First-principles data

r2SCAN run on Ta₂Pt₃S₈ (tantalum platinum sulfide) in Pbam finished: electron mass (along c) = 0.23 m_e, electron mass (along b) = 2.7 m_e, electron mass (along a) = 4.2 m_e